DFT results

When Al4N2AsSb (space group Pmm2) is calculated with r²SCAN, the density of states within about 0.2 eV of the Fermi level is 0.191 states/eV per atom.
We ran DFT-LDA on Ti4GaGe (space group P-6m2) (constrained to the Ti4GaSn lattice) and found that its density of states within about 0.2 eV of the Fermi level is 1.087 states/eV per atom.